With harmonic transition-state theory on rev-vdW-DF2, we obtain for the elementary step cyclo[C(C(CH)(CH2))CCHC(CH3)CHCH]* -> cyclo[C(C(CH)(CH2))CCHC(CH2)CHCH]* + H* on the Ru(10-15) surface (remark: this method missed its lab check on barriers) a log10 of the forward rate constant in s⁻¹ (200 °C) of 7.5, a log10 of the forward rate constant in s⁻¹ (300 °C) of 8.4, a log10 of the forward rate constant in s⁻¹ (400 °C) of 9.1 and a log10 of the backward rate constant in s⁻¹ (300 °C, per site at unit coverages) of 3.9.